formula	space group	theory	high-frequency dielectric constant ε<sub>∞</sub>
orthorhombic ruthenium osmium germanide (RuOsGe<sub>3</sub>)	Pnc2	DFT-r2SCAN	21.58